gaseous Co(CO)(thf), name: carbonyl(tetrahydrofuran)cobalt
functional: ωB97M-V//ωB97X-D3(BJ)
remark: not checked against measurements
ionization energy (adiabatic): 5.49 eV

α-quartz SiO2(0001) with 9.7 geminal OH groups per nm², etch step (*O)2Si(OH)2 + HF(g) + NH3(g) → (*O)2SiF(OH) + H2O(g) + NH3(g) (HF replacing OH, with NH3 as the proton's relay), 1.44 nm^2 surface supercell
functional: RPBE//r2SCAN+rVV10
remark: not checked against measurements
reaction energy ΔE = E(separated products) − E(separated reactants): -0.20 eV
ΔE_rxn (separated reactants → adsorbed products, before desorption): -0.30 eV
desorption energy of the two gaseous products together: 0.10 eV